First-principles data

Formula, Symmetry, Theory, Compression modulus [GPa]
Au4 Ni1 Pt5, "P4/mmm, tetragonal", PET-OMat-S (machine-learned potential), 185
Ba1 Ni1 Pb2, "Cmcm, orthorhombic", HSE06, 49